compound; space group; case; theory; remark; result
amorphous HfO2 with 6.7×10¹⁴ OH/cm²; -; "reaction Hf(NEtMe)4 → HfC12H32N4(H)* (in which the surface's O-H bond parts, with what it took from the surface in brackets; Hf(NEtMe)4 = tetrakis(ethylmethylamido)hafnium) at a full inhibitor layer of butanethiol (bound by BuSH + OH* → C4H9S* + H2O; 3.3 per nm²), less one molecule per cell,, surface cell area 1.19 nm²"; r2SCAN+rVV10; "not checked against measurements; one patch of a glass that a learned potential made"; energy change of reaction from isolated reactants to adsorbed products -1.72 eV
reaction Ti(CH3CH(CH3)O)3(CH3C(CH3)O)* → Ti(CH3CH(CH3)O)3* + CH3C(CH3)O* on Al-terminated γ-TiAl(110); -; -; rev-vdW-DF2; "this method missed its lab check; the barrier may be too low, as DFT didn't follow the whole path"; reaction barrier measured from the adsorbed reactant 1.08 eV
monoclinic ZrO2; -; Cu replacing Zr (Cu_{Zr}), charge 0, spin 1/2, about C1 symmetry, nucleus: Zr with 7 O at 2.05 to 2.28 Å, 2.11 Å from the atom with the most spin; HSE; "hardly checked against measurements for such a metal; the isotropic part lacks core polarization"; ⁹¹Zr anisotropic hyperfine coupling constant b (A∥ = a + 2b) 0.59 MHz
diamond-cubic Ge; Fd-3m; Be on Ge's site, at the measured lattice, charge -2, atom: Ge with 1 Be at 2.24 Å and 3 Ge at 2.46 Å, 2.2 Å from the defect; PBEsol ΔSCF on r2SCAN geometries; "such values missed their lab check; one k-point can split like atoms by about 0.3 eV"; Ge 2p core-level shift relative to the perfect crystal -0.81 eV
clean Mo(110); -; N atom (bonded to O, and to 3 Mo of the surface) of intact adsorbed NO, adsorbed at an areal density of 0.89/nm²; r2SCAN+rVV10; -; "d(N–O) 1.45 angstrom; smallest r(N–Mo) to a substrate atom 1.98 angstrom; longest N–Mo bond length to the surface 2.21 angstrom; height h above the top non-H atom of the adsorbate-free slab 1.2 angstrom"
diamond cubic Si; Fd-3m; complex of Cr at an interstitial site and C on a lattice site (Cr_{i}–C_{Si}), charge 0, spin 2, about Cs symmetry, nucleus: Si with 1 C at 1.94 Å, 3 Si at 2.33 to 2.48 Å and 1 Cr at 2.56 Å, 2.56 Å from the atom with the most spin, mean of 2 alike; HSE; the isotropic part lacks core polarization; "weakest principal silicon-29 hyperfine coupling 3.57 MHz; middle principal silicon-29 HFC value by magnitude 5.57 MHz; ²⁹Si A-tensor eigenvalue of greatest magnitude 6.37 MHz"
amorphous Ga-Zn mixed oxide with a molar Ga-to-Zn ratio of 1:2; -; "Zn atom (bonded to 4 O; 3.08 Å from the defect) at an O vacancy holding two H (charge 0; as two H on metals; the missing O was bonded to 1 Ga and 3 Zn; nearest metals Zn at 1.6 Å, Ga at 1.9 Å, Zn at 1.9 Å, Zn at 3.0 Å and Zn at 3.2 Å)"; r²SCAN; "not checked against measurements; a learned potential made the glass; with the core hole its sign may differ"; "Zn 1s binding energy shift without final-state effects, relative to the Zn average in the defect-free film 0.02 eV; Zn 1s binding energy shift without final-state effects, relative to the same atom in the absence of the defect 0.16 eV"
F-terminated β-Ga2O3(010) (11.6 F/nm²); -; reaction Ga* + 3 F* + 2 Hdmae(g) → Ga vacancy + GaF(dmae)2(g) + 2 HF(g) (dmae = 2-dimethylaminoethoxide) at a top Ga atom (originally bonded to 3 F and 2 O), 1.37 nm² supercell; RPBE//r2SCAN+rVV10; "r2SCAN+rVV10 missed its lab check on which materials etch; the surface is metastable, as it has a lower form"; energy of the overall reaction per atom removed 1.78 eV
aqueous reaction H2O + H16OSi10 (SMILES O[SiH]1[SiH]2[SiH2][SiH]3[SiH2][SiH]([SiH2]2)[SiH2][SiH]1[SiH2]3) → H18O2Si10 (SMILES O[SiH](O)[SiH]1[SiH2][SiH]2[SiH2][SiH2][SiH2][SiH]([SiH2]2)[SiH2]1); -; 1 M in pure H2O, no dissociation, no explicit solvent waters; ωB97M-V/SMD//B3LYP-D4; checked against only a few measurements; "ΔG_rxn at 25 °C -61.0 kJ mol⁻¹; Eel(products) − Eel(reactants) -86.3 kJ mol⁻¹"
gas-phase dissociative electron attachment e⁻ + RhCp(py) → RhCp⁻ + pyridine; -; py: pyridine; B2GP-PLYP-D3(BJ)//ωB97X-D3(BJ); not checked against measurements; thermochemical onset at 0 K 1.95 eV
cubic indium arsenide InAs; F-43m; full 60° dislocation, Burgers vector 1/2⟨110⟩, line along ⟨110⟩, glide plane (111), core structure: glide set, with a 5/7 ring and a single period, dipole array with cores 21 Å apart; r²SCAN; "not checked against measurements; the cell has little or no gap, so it may not be converged"; "smallest bond angle in the arsenic-core dislocation structure 82 deg; widest bond angle at the arsenic core 136 deg"
Pt in place of one Al atom 2.1 Å below the Al/Co-terminated CoAl(110) surface; -; -; BEEF-vdW on rescaled rev-vdW-DF2 geometries; "the same calculation in rev-vdW-DF2 missed its lab check on pure metals; reference state: run without spin, though it may be magnetic"; energy of segregation from the corresponding site 4.1 Å deep to this site (negative if favorable) -0.17 eV